Simulation summary

RuAl(110) with 9.0 F per nm² on its terrace, etch step *RuF4 + *F → RuF5(g) (the Ru is an adatom, and takes F from the terrace), 1.00 nm² cell / RPBE//r²SCAN+rVV10 (remark: not checked against measurements; includes a rearrangement of the surface; its electronic state is in doubt; other bonds change too; r2SCAN+rVV10's magnetism here may be an artefact; the open-shell product is less sure) / Ea,overall (largest rise from any state to a later one, incl. desorption): 4.07 eV
Sb substituted for one Si atom 0.6 Å below the Si-terminated hexagonal MoSi2(10-11) surface / r²SCAN+rVV10 on rescaled rev-vdW-DF2 geometries (remark: the same calculation in rev-vdW-DF2 missed its lab check on pure metals) / Sb-on-Si defect formation energy E_f (chemical potentials: gas-phase SbH3 − 3/2 H2 for Sb, elemental solid for Si): -1.79 eV / segregation energy E_seg with respect to the same type of site at a depth of 4.5 Å (negative if this site is favoured): -2.63 eV
monoclinic HfO2 [P2_1/c], Nb dopant on a Hf site adjacent to interstitial H, charge +1, spin 1/2, about C1 symmetry, nucleus: Nb with 7 O at 2.05 to 2.20 Å and 1 H at 2.33 Å, part of the defect and with the most spin / HSE06 (remark: transition-metal guests' couplings missed their lab check; much of the isotropic part may be the PAW potential's error; the PAW potential put a test molecule's isotropic part far off; the orbital term is left out, and may be large) / isotropic hyperfine parameter a(⁹³Nb): -265 MHz
TS of the oxidative addition RhCl(CO)2(g) + H2S(g) → RhH(SH)Cl(CO)2(g), singlet path / ωB97X-D3(BJ) / length of the S-H bond being cleaved: 1.99 Å / MBO of the breaking S–H bond: 0.25 / length of the forming Rh–S bond: 2.29 Å / Mayer's bond order for the nascent rhodium-sulfur bond: 0.93 / length of the forming Rh–H bond: 1.55 Å / Mayer's bond order for the nascent rhodium-hydrogen bond: 0.74
c-BN, Ni dopant on a B site, net spin 2 μB at charge +1 and 3 μB at charge 0 / HSE06 (remark: such values missed their lab check) / spectral width of the emission at T = 0 K (e⁻ capture, initial q = +1): 0.49 eV
the transition state of the gas-phase abstraction Ru(acac)3 + OH → Ru(CH3C(O)CHC(CH2)O)(acac)2 + H2O, triplet path; acac: acetylacetonate / ωB97X-D3(BJ) / magnitude of ν_imag: 1274 cm⁻¹ / Hirshfeld partial charge summed over the first reactant's atoms: 0.12 e / summed atomic spin populations Σρ_spin of the reactant 1 fragment: 1.37
gaseous Se(OH)(OMe), name: hydroxo(methoxo)selenium / binary-encounter-Bethe (BEB) theory on G0W0 levels//ωB97X-D3(BJ) (remark: not checked against measurements) / σ_ion (total, electron impact, 10 eV): 0.202 Å² / σ_ion (total, electron impact, 12 eV): 0.664 Å² / σ_ion (total, electron impact, 15 eV): 1.72 Å² / σ_ion (total, electron impact, 20 eV): 3.93 Å² / σ_ion (total, electron impact, 30 eV): 7.25 Å² / σ_ion (total, electron impact, 50 eV): 10.1 Å²
amorphous In-Ga-Zn oxide (In:Ga:Zn = 1:3:2), In atom (bonded to 6 O at 2.12 to 2.24 Å), defect-free, quenched sample 6 / HSE06 on r²SCAN geometries (remark: such values missed their lab check, which had only other elements; a learned potential made the glass) / QCC C_Q for In-115: 143 MHz
Ru(EtCp)2 adsorbed on Ru(10-15) precovered with 11.8 H per nm², 1.69 nm² cell / rev-vdW-DF2 (remark: this method missed its lab check on clean surfaces; an adsorbate's ring lies on the surface, and has nearly left its metal; an adsorbed state may be short-lived) / adsorption energy E_ads (negative = bound): -1.82 eV / coverage-induced change in adsorption energy from the clean surface (positive if weaker): 1.25 eV
single-layer SnS-type SnGeSe2 with upper Ge/Se and lower Sn/Se atoms, in a form with the polar displacement turned along the zigzag axis, on the polar form's lattice / LDA (remark: not checked against measurements) / relative energy E_rel with the polar configuration as reference: 29.10 meV per 4-atom cell
N dangling bond (backed by two Si) with added F near the interface of Si3N4 on the polar faces of Al0.25Ga0.75N, 3.3 Å into the amorphous Si3N4 from interface 1, the metal face, (0001), of Al0.25Ga0.75N against Si3N4 / HSE06 (remark: one site in one model; a lower structure may be missing; the passivant doesn't stay bonded at the defect; the defect moves or rebonds away from this site; this method missed its lab check) / thermodynamic charge-state transition energy (-1/-2) from the valence band top of Al0.25Ga0.75N: 1.92 eV
amorphous indium-zinc oxide (1:5 In:Zn), O atom (neighbours Zn at 1.91 Å (which has 4 O), Zn at 1.93 Å (4 O), In at 2.02 Å (5 O)), defect-free, quenched sample 6, 1 eV broadening, energy scale calibrated to ZnO's measured peak / LAK with a full core hole on r²SCAN geometries (remark: not checked against measurements; a learned potential made the glass) / O K-edge absorption cross section at the 1st of 4 peaks: 0.73 Mb / cross section at the 2nd of 4 maxima in the O K-edge NEXAFS: 0.75 Mb / absolute height of the 3rd of 4 oxygen K-edge absorption peaks: 0.65 Mb / σ_abs at the 4th of 4 O K-edge maxima: 0.42 Mb
(101) face of alpha-cristobalite SiO2 with 2.4 O-bound trimethylsilyl groups and 2.4 OH groups per square nanometre, C atom (in a molecule with no bond to the surface; bonded to 2 H and 2 C) of intact adsorbed (3-aminopropyl)triethoxysilane, coverage 0.61 per nm² / PBEsol ΔSCF on r²SCAN+rVV10 geometries (remark: its lab check passed, but had no case like this; one of several forms of this termination) / EB(C 1s) (adsorbate-free surface E_vac = 0, calibrated to one experimental line): 289.71 eV
a 4-layer stack of GaS in AbbA BccB CbbC AccA stacking, sites lettered from the bottom, anions in capitals / optB86b-vdW (remark: not checked against measurements; this method probably binds layers somewhat too strongly) / binding energy per pair of adjacent layers: 19.22 meV/Å^2
reaction MoCp(CO)2(NO)* → Mo(cyclo[CCHCHCHCH])(CO)2(NO)* + H* on Mo(321) precovered with 10.8 NH per nm², 1.67 nm² cell / harmonic transition-state theory on optB88-vdW//rev-vdW-DF2 (remark: the same calculation in rev-vdW-DF2 missed its lab check on clean surfaces' barriers; the barrier may be far too high, as the path may not begin at the reactant's lowest pose; may be too fast, as any rise to the separated fragments isn't counted) / log10 γ (reaction probability per gas-phase collision with the surface, no blocking by the layer, 300 °C): -2.2
dissociative electron attachment to gas-phase Cr(CO)4(PH3) producing Cr(CO)3(PH3)⁻ and CO / PBE0-D3(BJ)//ωB97X-D3(BJ) (remark: not checked against measurements; the double hybrid and the other functionals disagree) / thermodynamic threshold (T = 0 K): 0.51 eV